Simulation summary

[HSE06+D3(BJ)] orthorhombic ordered ZnBr0.5Cl1.5 (#42): shear modulus (Hill average) = 9.99 GPa, Young's modulus (Hill average) = 25.58 GPa, highest zone-centre vibration of the computed cell = 308.5 cm⁻¹, energy of mixing from ZnCl2 and ZnBr2 in the P42/nmc structure = 3.058 meV/atom, Poisson's ratio (Hill average) = 0.280
[PET-MAD-S 1.6 (machine-learned potential)] monoclinic Ga2AlB3N2As4 (#8): shear modulus (Hill average) = 79.30 GPa, Young's modulus (Hill average) = 193.7 GPa, highest zone-centre vibration of the computed cell = 911.5 cm⁻¹, energy of mixing from GaB2NAs2 and GaAl2NAs2 in the P3m1 structure = 109.8 meV/atom, Poisson's ratio (Hill average) = 0.222, longitudinal speed of sound in a polycrystal = 6.633 km/s
[PET-OMat-S (machine-learned potential)] tetragonal Au2In3Sb (#115): shear modulus (Hill average) = 8.03 GPa, Young's modulus (Hill average) = 22.82 GPa, elastic constant C11 = 58.17 GPa, elastic constant C12 = 43.31 GPa, elastic constant C13 = 42.63 GPa, elastic constant C33 = 64.04 GPa
[PET-OMat-S (machine-learned potential)] monoclinic La6Sb2Bi3As (#5): shear modulus (Hill average) = 26.03 GPa, Young's modulus (Hill average) = 66.40 GPa, highest zone-centre vibration of the computed cell = 135.8 cm⁻¹, energy of mixing from La3SbAs2 and La3SbBi2 in the Immm structure = 9.082 meV/atom, Poisson's ratio (Hill average) = 0.275, longitudinal speed of sound in a polycrystal = 3.458 km/s
[PBEsol] rhombohedral Lu6TaO12 (#148): shear modulus (Hill average) = 73.01 GPa, Young's modulus (Hill average) = 191.7 GPa, elastic constant C11 = 271.7 GPa, elastic constant C12 = 138.6 GPa, elastic constant C13 = 105.1 GPa, elastic constant C33 = 297.8 GPa
[MACE-MPA-0 (machine-learned potential)] tetragonal ZrNiSi (#139): shear modulus (Hill average) = 95.95 GPa, Young's modulus (Hill average) = 241.0 GPa, elastic constant C11 = 256.4 GPa, elastic constant C12 = 110.4 GPa, elastic constant C13 = 110.0 GPa, elastic constant C33 = 313.9 GPa
[PET-OMat-S (machine-learned potential)] tetragonal Pt2MgGa (#123): shear modulus (Hill average) = 52.24 GPa, Young's modulus (Hill average) = 139.4 GPa, elastic constant C11 = 213.7 GPa, elastic constant C12 = 83.21 GPa, elastic constant C13 = 118.7 GPa, elastic constant C33 = 193.9 GPa
[SevenNet-l3i5 (machine-learned potential)] monoclinic ordered Zn0.25Cd0.5Hg0.25S0.75Se0.25 (#6): shear modulus (Hill average) = 15.79 GPa, Young's modulus (Hill average) = 43.01 GPa, highest zone-centre vibration of the computed cell = 268.8 cm⁻¹, energy of mixing from Cd3HgS3Se and Zn3HgS3Se in the Pm structure = 9.825 meV/atom, Poisson's ratio (Hill average) = 0.362, longitudinal speed of sound in a polycrystal = 3.688 km/s
[PBEsol] CaZnAsF (P4/nmm): shear modulus (Hill average) = 33.41 GPa, Young's modulus (Hill average) = 85.55 GPa, elastic constant C11 = 148.8 GPa, elastic constant C12 = 24.33 GPa, elastic constant C13 = 38.78 GPa
[MACE-MPA-0 (machine-learned potential)] Ba3Cu2AgO6 (C2/m): shear modulus (Hill average) = 46.51 GPa, Young's modulus (Hill average) = 118.4 GPa, highest zone-centre vibration of the computed cell = 423.9 cm⁻¹, energy of mixing from BaCuO2 and BaAgO2 in the P4/mmm structure = -12.78 meV/atom, Poisson's ratio (Hill average) = 0.273, longitudinal speed of sound in a polycrystal = 4.862 km/s
[PET-OMAD-S+D3(BJ) (machine-learned potential)] hexagonal ordered AuGa0.5Al0.5O2 (#187): shear modulus (Hill average) = 72.02 GPa, Young's modulus (Hill average) = 191.3 GPa, elastic constant C11 = 290.4 GPa, elastic constant C12 = 101.2 GPa, elastic constant C13 = 110.7 GPa, elastic constant C33 = 488.1 GPa
[PBEsol] tetragonal BaAuP (#109): shear modulus (Hill average) = 35.79 GPa, Young's modulus (Hill average) = 91.50 GPa, elastic constant C11 = 116.8 GPa, elastic constant C12 = 37.36 GPa, elastic constant C13 = 44.06 GPa, elastic constant C33 = 137.8 GPa